Within DFT (r2SCAN), Sc5Zr4N10 in P-1 is found to have a mean atomic volume of 12.2 Å³ per atom.